Computed values

(11-20) LiBeAs surface [P6_3mc], 3.8 Å thick layer by DFT (PBEsol) => surface energy 0.84 J/m^2
Cs3Li3Fe3AsS5 [P1], middle dopant–dopant configuration by r2SCAN+rVV10 => calculated widest band gap in the vicinity of the Fermi level 0.430 eV, calculated HOMO-LUMO energy gap ΔE_HL 0.000 eV
In4Al3As4Sb3 [R3m], neutral Al vacancy (next to 1 As and 3 Sb), 42-atom cell by hybrid DFT (HSE06) (remark: doubtful: the moment doesn't fit the electron count, so bands are partly filled on this k-mesh) => calculated HOMO-LUMO energy gap ΔE_HL 0.000 eV, cell spin magnetic moment 1.5 μ_B, max. atomic spin moment m_s 0.305 μ_B
(100) K2HgGeSe4 surface [I-42m], 7.9 Å thick layer by vdW-DF3-opt1 => ionization potential (IP) 5.68 eV
AgInSe2 [P3m1] by PET-OMat-S (machine-learned potential) => G_VRH 11.73 GPa, polycrystalline Young's modulus (Hill) 32.15 GPa, C11 60.72 GPa, C12 41.44 GPa, C13 26.39 GPa, C33 64.36 GPa
ScPt9Sn2 [P4/mmm], neutral Sc-on-Sn antisite, 24-atom cell, from the pure elements by hybrid DFT (HSE06) (remark: doubtful: it includes the strain energy of another functional's geometry) => defect formation energy -2.63 eV
NaAuC2 [P4/mmm] by DFT (PBEsol) => mean atomic volume 17.9 Å³ per atom
Ag2Au6Sn [Immm] by DFT (PBEsol) => heat of formation -0.06 eV per atom
(11-20) MgHfAs2 surface [R3m], 5.7 Å thick layer by r2SCAN+SOC (remark: doubtful: the gap is so narrow that the bands may be crossed or inverted) => calculated energy band gap 0.09 eV
D03 Fe3Ga, In substituting for Fe (next to 4 Fe and 4 Ga), on 1 of 24 sublattice sites by PBEsol+DMFT => maximum dynamically screened moment of a d shell in the paramagnetic state 2.355 μ_B, maximum instantaneous local moment of a d shell 2.629 μ_B
RhCoZnSn [F-43m] by DFT (PBEsol) => electronic density of states near the Fermi level (within about 0.2 eV) 0.630 states/eV per atom, mean Fermi velocity ⟨v_F⟩ 3.263 10⁵ m/s, spin polarization ratio near the Fermi energy 22.56 %, max. atomic spin moment m_s 0.211 μ_B
BaAu2InBi [I-4m2], (100) surface, 9.4 Å film by HISS+SOC => electronic density of states near the Fermi level (within about 0.2 eV) 0.376 states/eV per atom